DFT results

gaseous tris(acetylacetonato)aluminium (Al(acac)3), C atom (bonded to O and 2 C; one of 6 alike), isolated molecule by PBEsol ΔSCF on r2SCAN+rVV10 geometries (remark: its lab check passed, but lacked some of these elements) → carbon 1s ionisation energy referred to the vacuum level and calibrated against one measured line 292.08 eV, C 1s chemical shift referenced to the carbon atom bonded to 4 H in the free CH₄ molecule 1.24 eV
bare a-InGaZnO₄, C atom (bonded to H and 2 C) of intact adsorbed hexafluoroacetylacetone (enol), 0.86 nm⁻² coverage by PBEsol ΔSCF on r2SCAN+rVV10 geometries (remark: its lab check passed, but had no case like this; one small patch, and a learned potential made the glass; at best metastable, as a reacted form is lower; a bond of the surface opens) → C 1s core-level binding energy (CLBE, from the surface's pre-adsorption vacuum level, aligned to one measured peak) 290.47 eV
clean Ir(111) surface, C atom (bonded to H and 2 C, and to Ir of the surface; C-C 1.50 to 1.52 Å, C-surface Ir 2.10 Å; one of 2 alike) of intact adsorbed RuCp2, 0.98 nm⁻² coverage by RPBE ΔSCF on r2SCAN+rVV10 geometries (remark: its lab check passed, but had no case like this; partly dissociated, with a bond stretched by over 18%; at best metastable, as a reacted form is lower) → carbon 1s electron binding energy below the Fermi level after calibration against a single experimental peak 283.65 eV
amorphous Ta₂O₅ with a surface OH density of 4.7 nm⁻², C atom (in C2H6Al; bonded to 3 H and Al; one of 2 alike) of the adsorbed product of the step O-H* + AlMe3 → O-AlMe2* + CH4, 0.79 nm⁻² coverage by HSE06 ΔSCF on r2SCAN+rVV10 geometries (remark: its lab check passed, but had no case like this; one small patch, and a learned potential made the glass; the surface is metastable, as it has a lower form; the product may have lower forms) → C 1s core-level binding energy (CLBE, from the surface's pre-adsorption vacuum level, aligned to one measured peak) 287.45 eV
clean W(110) surface, C atom (in C3H7Si; bonded to 2 H, C and Si) of reacted Si(nPr)Cl3 (split into C3H7Si (on W) and 3 × Cl (on W)), 0.88 nm⁻² coverage by r2SCAN ΔSCF on r2SCAN+rVV10 geometries (remark: its lab check passed, but had no case like this; other products may be lower) → carbon 1s electron binding energy below the Fermi level after calibration against a single experimental peak 283.98 eV
bare Co(0001), C atom (in C6H5S; bonded to H and 2 C, and to Co of the surface; C-C 1.43 to 1.44 Å, C-surface Co 2.04 Å; one of 2 alike) of reacted PhSH (split into C6H5S (on Co) and H (on Co)), coverage 1.19 per nm² by r2SCAN ΔSCF on r2SCAN+rVV10 geometries (remark: its lab check passed, but had no case like this; other products may be lower) → carbon 1s electron binding energy below the Fermi level after calibration against a single experimental peak 284.29 eV
clean Mo(110) surface, C atom (in C3H9Si; bonded to 3 H and Si, and to Mo of the surface; one of 2 alike) of reacted SiMe3Cl (split into C3H9Si (on Mo) and Cl (on Mo)), 0.89 nm⁻² coverage by RPBE ΔSCF on r2SCAN+rVV10 geometries (remark: its lab check passed, but had no case like this; other products may be lower) → carbon 1s electron binding energy below the Fermi level after calibration against a single experimental peak 283.99 eV
gaseous imidazole, C atom (bonded to H, C and N; the lower in binding energy of 2 such), isolated molecule by r2SCAN ΔSCF on r2SCAN+rVV10 geometries → carbon 1s ionisation energy referred to the vacuum level and calibrated against one measured line 290.84 eV, C 1s chemical shift referenced to the carbon atom bonded to 4 H in the free CH₄ molecule 0.00 eV, initial-state contribution to the C 1s core-level shift relative to C bonded to 4 H in gas-phase CH₄ 0.95 eV, C 1s final-state shift (screening part only) vs. C bonded to 4 H in CH₄(g) -0.95 eV